DFT (PBEsol) run on cubic scandium trialuminide (Al3Sc) [Pm-3m, No. 221], sulfur displaced off-center from the scandium lattice site (remark: not checked against measurements) finished: relative formation energy of S (most stable site = 0) under extreme Al-rich conditions, at which a native defect forms at no energy cost = 0.00 eV, relative formation energy of S (most stable site = 0) under extreme Sc-rich conditions, at which a native defect forms at no energy cost = 2.86 eV, defect formation energy relative to the lowest-energy S site, with chemical potentials halfway between their extremes = 1.17 eV